When NaLiCdTe2 (Cmc21) is calculated with r²SCAN+rVV10, the magnetic moment is 0.00 μ_B/atom.